Simulation summary

With PBEsol on rescaled r2SCAN geometries, we obtain for a P interstitial defect in cubic CoSi [P213] (P pushes one Si aside and takes its lattice position, P2 atmosphere at 1 bar, barring compound formation) (remark: not checked against measurements) a base-10 logarithm of the solid solubility of phosphorus at 100 °C in atoms per matrix atom of -64.2, a base-10 logarithm of the solid solubility of phosphorus at 400 °C in atoms per matrix atom of -37.7 and a base-10 logarithm of the solid solubility of phosphorus at 800 °C in atoms per matrix atom of -25.3.